## Ga4Al2As5N in Pm
DFT-PBEsol results
mean N–neighbor distance (4 nearest neighbors): 2.070 Å
mean As–neighbor distance (4 nearest neighbors): 2.431 Å

## monoclinic Ga$_{5}$AlN$_{6}$ in Cm
DFT-PBEsol results
mean N–neighbor distance (4 nearest neighbors): 1.938 Å